Simulation summary

Cs4HCl2Br (space group P2/m, no. 10) by r²SCAN+D4 -> calculated band gap 3.63 eV